Calculated properties

When an aluminum-on-zirconium substitution in wadeite (K2ZrSi3O9) is calculated with HSE06 (remark: further charges may be stable), the acceptor ionization energy (−/0) is 1.29 eV and the Ec − ε(−/0) is 5.39 eV.
We ran r²SCAN with HSE06 band edges on N on S's site in KCuZrS3 (Cmcm) (site 8f at 0 0.38 0.55) and found that its acceptor ionization energy (−/0) is 0.01 eV and its Ec − ε(−/0) is 1.48 eV.
When an aluminum-on-silicon substitution in TiFeRuSi (F-43m, No. 216) is calculated with r²SCAN with HSE06 band edges, the acceptor ionization energy (−/0) is 0.00 eV and the Ec − ε(−/0) is 1.37 eV.
When a rhodium-on-aluminum substitution in alpha-Al2O3 (R-3c, No. 167) is calculated with HSE06, the ε(+/2+) − Ev is 0.30 eV, the Ec − ε(+/2+) is 7.79 eV, the ε(0/+) − Ev is 1.55 eV, the donor ionization energy (0/+) is 6.55 eV, the acceptor ionization energy (−/0) is 5.38 eV and the Ec − ε(−/0) is 2.72 eV.
When a potassium-on-barium substitution in Ba3SrZn2W2O12 (R3m, No. 160) (Wyck. 3a, frac. coords. 0 0 0.25) is calculated with HSE06 (remark: further charges may be stable), the ε(−/+) − Ev is 0.71 eV and the Ec − ε(−/+) is 3.77 eV.
When a palladium-on-zirconium substitution in tetragonal ZrO2 is calculated with HSE06, the ε(4−/3−) − Ev is 4.33 eV and the Ec − ε(4−/3−) is 1.38 eV.
When In vacancy in InGa2N3 (Cmc21) is calculated with r²SCAN with HSE06 band edges (remark: further charges may be stable), the ε(0/3+) − Ev is 0.65 eV, the Ec − ε(0/3+) is 1.52 eV, the acceptor ionization energy (−/0) is 1.25 eV, the Ec − ε(−/0) is 0.91 eV, the ε(2−/−) − Ev is 1.53 eV and the Ec − ε(2−/−) is 0.63 eV.
We ran r²SCAN with HSE06 band edges on Li on Zn's site in ZnGaAsS (R3m) and found that its acceptor ionization energy (−/0) is 0.04 eV and its Ec − ε(−/0) is 1.87 eV.
When a strontium-on-hafnium substitution in monoclinic HfO2 is calculated with HSE06 (remark: the host may rearrange around Sr_Hf(+1); the host may rearrange around Sr_Hf(0)), the ε(0/+) − Ev is 0.59 eV and the donor ionization energy (0/+) is 5.10 eV.
We ran r²SCAN with HSE06 band edges on Nb vacancy in tetragonal YNbO4 (I41/a) and found that its acceptor ionization energy (−/0) is 2.10 eV, its Ec − ε(−/0) is 3.36 eV, its ε(2−/−) − Ev is 2.28 eV and its Ec − ε(2−/−) is 3.18 eV.
We ran HSE06 on a neodymium-on-barium substitution in Ba4MgSi2N6 (Fddd, No. 70) (on the 16g position, fractional coordinates 0.12, 0.12, 0.29) (remark: further charges may be stable; 4f levels left out) and found that its ε(0/+) − Ev is 2.53 eV and its donor ionization energy (0/+) is 0.02 eV.
We ran HSE06 on Te on As's site in CaGa2As2 (P63/mmc) and found that its ε(0/+) − Ev is 0.47 eV and its donor ionization energy (0/+) is 0.01 eV.
When an iron-on-gallium substitution in Ga3AlP4 (P-43m, No. 215) is calculated with r²SCAN with HSE06 band edges, the acceptor ionization energy (−/0) is 1.04 eV, the Ec − ε(−/0) is 1.25 eV, the ε(2−/−) − Ev is 2.17 eV and the Ec − ε(2−/−) is 0.12 eV.
We ran r2SCAN on C on N's site next to Mg on B's site in h-BN (P63/mmc) and found that its ε(0/+) − Ev is 0.39 eV.
We ran HSE06 on Al on Si's site in Ag10Si4O13 (P-1) (site 2i at 0.22 0.58 0.75) (remark: further charges may be stable) and found that its acceptor ionization energy (−/0) is 0.49 eV and its Ec − ε(−/0) is 1.14 eV.
We ran r²SCAN with HSE06 band edges on I on Te's site in BaSrAg2Te2F2 (P4mm) (site 1a at 0 0 0.81) (remark: further charges may be stable) and found that its ε(−/+) − Ev is 2.01 eV and its Ec − ε(−/+) is 0.27 eV.